Computed values

PBEsol run on tetragonal BeZnS₂ (space group I-42d, #122), (110) surface, 7.2 Å film finished: theoretical smallest direct gap = 3.408 eV
PBEsol run on PdF4 (space group Fdd2), (100) surface, 11.5 Å film (remark: doubtful: the gap is so narrow that the bands may be crossed or inverted) finished: theoretical smallest direct gap = 0.072 eV
HSE06 run on Bi2OSF2 (space group Pmc21), (110) surface, 10.3 Å film finished: theoretical smallest direct gap = 3.338 eV
r²SCAN+D3(BJ) run on TiMoS4 (space group Cm), sheet, 2 layers finished: theoretical smallest direct gap = 0.169 eV
HSE12+SOC run on Ca2Ta2O7 (space group C2/m), (110) surface, 10.9 Å film finished: theoretical smallest direct gap = 6.113 eV
PBEsol run on orthorhombic ordered Sn₀.₅Ge₀.₅O₂ (space group Pmmm, #47), (100) surface, 7.6 Å film finished: theoretical smallest direct gap = 0.395 eV
TASK run on SrPdF6 (space group R-3m), (11-20) surface, 7.3 Å film finished: theoretical smallest direct gap = 2.696 eV
HISS run on tetragonal ordered In₀.₄Al₀.₆Sb (space group I-4m2, #119), (100) surface, 4.5 Å film finished: theoretical smallest direct gap = 2.003 eV
sX-LDA run on rhombohedral MgPbSe₂ (space group R3m, #160), (11-20) surface, 10.0 Å film finished: theoretical smallest direct gap = 2.177 eV
r²SCAN+D3(BJ) run on orthorhombic YNbN₂O (space group Pmc2₁, #26), (010) surface, 6.2 Å film finished: theoretical smallest direct gap = 2.138 eV
r2SCAN run on monoclinic Sb₆S₄Te₅ (space group C2/m, #12), nanosheet, 2 layers finished: theoretical smallest direct gap = 0.710 eV
HSE06 run on ZnGaNO (space group Pmc21), (010) surface, 16.7 Å film finished: theoretical smallest direct gap = 2.641 eV